Formula & Symmetry & Functional & λ at the reflectance dip [nm] & dip reflectance [%] \\
\hline
VZnGa & P4/nmm & DFT (r2SCAN) & 610 & 58 \\
Zr6RuZn & I4/mmm & DFT (r2SCAN) & 400 & 51 \\
Y4COS2 & P2/m & DFT (r2SCAN) & 580 & 15 \\
Sr2MgPt4Sb3 & P-4m2 & DFT (r2SCAN) & 410 & 36 \\
MoMnInC & P-3m1 & DFT (r2SCAN) & 440 & 44 \\
YRhBi & P-62m & DFT (r2SCAN) & 560 & 43 \\
YMgGa3 & Cmcm & DFT (r2SCAN) & 520 & 44 \\
LaPt2Si & Cmcm & DFT (r2SCAN) & 510 & 36 \\
LaYPtZn & Amm2 & DFT (r2SCAN) & 500 & 39 \\
FeCo6 & R-3m & DFT (r2SCAN) & 610 & 47 \\
AuGaCl5 & C2/c & r²SCAN+rVV10 & 500 & 8 \\
Y2Cu2Bi & P4/mbm & DFT (r2SCAN) & 490 & 47 \\
NiAlGe & P4/nmm & DFT (r2SCAN) & 470 & 39 \\
Ca2MgZn2 & Immm & DFT (r2SCAN) & 420 & 53 \\
rhombohedral perovskite PrNiO3 & - & r²SCAN+U & 480 & 11 \\
DyZn12 & I4/mmm & DFT (r2SCAN) & 660 & 60 \\